According to the Bethe-Salpeter equation (on r2SCAN's bands, from HSE06's gap), perovskite lanthanum scandate (gap: HSE06) has an E_opt (lowest bright exciton, band gap from HSE06) of 5.34 eV.
At the r2SCAN+rVV10 level, SnIn2ZnP4 in I-42m, No. 121 shows an enthalpy of formation of -0.3 eV atom⁻¹.
At the r2SCAN, against HSE06's band edges level, the strontium interstitial in Ca2Ge7O16 in P-4b2, No. 117 shows a donor level below the CBM of 0.29 eV and an ionisation energy of the defect's deepest level with respect to the closer band edge of 0.47 eV.
According to HSE, Au8As7O32P in C2, No. 5 has a calculated band gap of 3.7 eV.
According to r²SCAN, GaIr2CaGe in P4/nmm, No. 129 has an incompressibility of 146 GPa.
At the HSE level, KAg7P8O28 in C2, No. 5 shows a calculated band gap of 0.9 eV.
According to r²SCAN, Tl3Pt2 in R-3c, No. 167 has an enthalpy of formation of -0.1 eV atom⁻¹.
According to r2SCAN+U, the (0001) face of Mn3TeO6 (manganese orthotellurate) in R-3, No. 148 (remark: with the H2O split) has an E_ads(H2O) on a metal or metalloid ion of -0.95 eV and an E_ads(H2O) − E_ads(NH3) on a metal or metalloid ion of -0.05 eV.
At the r²SCAN level, Ta24W7Bi in Fm-3m shows a modulus of elasticity in shear of 66 GPa and a modulus of elasticity of 180 GPa.
According to r²SCAN, La23Mg4Ir7 in P63mc (remark: the magnetic order is undecided) has a maximum magnetic moment on an individual atom of 0.06 Bohr magnetons, a magnetization of 0.01 T, a magnitude of the spin polarisation P at the Fermi energy of 0.00 % and a magnetic energy difference ΔE = E_other − E_FM (lowest-energy other order) of 1 meV per magnetic atom.
At the r²SCAN level, the (0 0 1) face of Rh2Si in Pnma, No. 62 shows a workfunction of 4.7 eV.
At the r²SCAN level, GaMg16Sr2 in R3m, No. 160 shows an enthalpy of formation of -0.1 eV atom⁻¹.